DFT results

According to optB88-vdW//r2SCAN+rVV10, bis(ethylcyclopentadienyl)ruthenium adsorbed on a full inhibitor layer of benzenethiol (bound by PhSH → C6H5* + S* + ½ H2; 1.9 per nm²), less one molecule per cell, on bare Ru(0001) surface (1.57 nm² supercell) (remark: not checked against measurements; the inhibitors move aside, over an unknown barrier) has a molecular adsorption energy (negative if bound) of -1.52 eV.
At the rev-vdW-DF2//r2SCAN+rVV10 level, the clean W(110) surface after uptake of 7.1 Cl atoms/nm² (0.85 nm² surface cell) (remark: r2SCAN+rVV10 missed its lab check on level shifts) shows a work function of 4.55 eV and a Φ(modified) − Φ(unmodified) of -0.45 eV.
At the r2SCAN+rVV10 level, a loss peak (mostly the Si-H stretch of SiH bonded to three Si) in the infrared difference spectrum (after less before, reacting groups only, field normal to the surface, 20 cm-1 line width) of the step Si-H* + MoO2Cl2 → Si-MoO2Cl* + HCl on Si(110), with one H on each top Si atom (1.3 nm² cell) (remark: the product may have lower forms) shows a harmonic frequency ω of 2150 cm^-1.
According to PBEsol with a finer k-mesh on r2SCAN+rVV10 geometries, a short-circuited metal-insulator-metal stack (metal: Al(111), insulator: wurtzite Al₀.₆₇Sc₀.₃₃N(0001)) (8 cation planes thick, ordered alloy with zigzag chains of the rarer cation, fcc Al strained to fit the film, abrupt single-domain model, with 1 N added for each outermost cation at its top interface, at the top electrode) (remark: the same calculation in r2SCAN+rVV10 missed its lab check; an electrode reconstructed; a band edge is near the Fermi level in r2SCAN+rVV10, so carriers may spill into the film; includes any change in the interface's bonding) has a change in the interfacial barrier EC − EF on ferroelectric switching (P away from minus toward the electrode) of 1.32 eV.
At the RPBE//rev-vdW-DF2 level, the dissociation of adsorbed CH₂CH into adsorbed CH₂C and H on Ni/Si-terminated NiSi(010) (b < a < c setting) (remark: the barrier may be too low, as DFT didn't follow the whole path) shows an activation energy from the adsorbed reactant of 1.02 eV.
According to DFT-r2SCAN, Cu [Fm3̄m] (sheared along [110] on (001), cell otherwise free to relax) (remark: past the first instability in r2SCAN) has a stored elastic energy under 17.5% shear deformation of 77.9 meV atom⁻¹, a stored elastic energy under 21% shear deformation of 103.2 meV atom⁻¹, a stored elastic energy under 24.5% shear deformation of 128.4 meV atom⁻¹ and a stored elastic energy under 28% shear deformation of 152.8 meV atom⁻¹.
At the ωB97M-V//ωB97X-D3(BJ) level, gaseous TaO(NH2)3 (name: triamidooxotantalum) (remark: the ion is at best metastable) shows a tantalum 5d content of the orbital containing the added electron in the relaxed negative ion of 67 %, a tantalum 6s content of the orbital containing the added electron in the relaxed negative ion of 14 %, a hydrogen 1s content of the orbital containing the added electron in the relaxed negative ion of 8 %, a proportion of the additional electron's orbital in the relaxed negative ion not described by the free atoms' occupied shells of 5 % and an RMS orbital radius of the additional electron in the relaxed negative ion of 1.9 Å.
At the r2SCAN+rVV10 level, HI-adsorbed hydroxylated m-HfO₂ (1̄11) surface, 2.3 bridging and 2.3 terminal OH groups/nm² (molecularly adsorbed at 0.76 per nm²) (remark: at best metastable, as a reacted form is lower in r2SCAN+rVV10) shows a net Bader charge of the adsorbate of 0.03 e and a vacuum energy level shift on adsorption of -0.12 eV.